Calculated properties

We ran r2SCAN on an ordered alloy with Si on 1 of 16 Cu sites in copper [Fm-3m] (Cu15Si (neutral, Im-3m), loaded in tension along [110] with the transverse and shear stresses relaxed) and found that its transverse strain (along [001], at 1% tensile strain) is -0.9 %, its transverse strain (along [001], at 2.5% tensile strain) is -2.2 %, its transverse strain (along [001], at 5% tensile strain) is -4.6 %, its transverse strain (along [001], at 6.2% tensile strain) is -5.9 %, its transverse strain (along [001], at 6.9% tensile strain) is -6.6 % and its transverse strain (along [001], at 7.5% tensile strain) is -7.3 %. We ran r2SCAN on an ordered alloy with Ta on 1 of 16 Mo sites in molybdenum [Im-3m] (Mo15Ta (Pm-3m), neutral cell, [100] uniaxial tension with lateral and shear stresses relaxed) and found that its transverse strain (along [010], at 1% tensile strain) is -0.2 %, its transverse strain (along [010], at 2.5% tensile strain) is -0.6 %, its transverse strain (along [010], at 5% tensile strain) is -1.2 %, its transverse strain (along [010], at 7.5% tensile strain) is -1.8 %, its transverse strain (along [010], at 10% tensile strain) is -2.4 % and its transverse strain (along [010], at 12.5% tensile strain) is -3.2 %.